Simulation summary

## tetragonal Sb2Se8I (space group #97)
PBE results
density: 4.994 g/cm³
mean distance to the nearest neighbour: 2.578 Å
lattice constant a: 9.233 Å
lattice constant c: 15.63 Å
mean distance from the Sb site to its 8 nearest neighbours: 3.022 Å

## monoclinic ZrHfO4 (space group #13)
PBEsol results
density: 6.571 g/cm³
mean distance to the nearest neighbour: 2.057 Å
lattice constant a: 5.648 Å
lattice constant b: 5.648 Å
lattice constant c: 5.993 Å
β of the conventional cell: 118.1 °

## orthorhombic HgSnSeTe (space group #46)
r²SCAN results
density: 7.335 g/cm³
mean distance to the nearest neighbour: 2.846 Å
lattice constant a: 7.208 Å
lattice constant b: 7.768 Å
lattice constant c: 8.505 Å
mean distance from the Hg site to its 4 nearest neighbours: 2.838 Å

## SrSn3 (space group Pm-3m)
PBE results
density: 6.365 g/cm³
mean distance to the nearest neighbour: 3.446 Å
lattice constant a: 4.874 Å
mean distance from the Sn site to its 12 nearest neighbours: 3.446 Å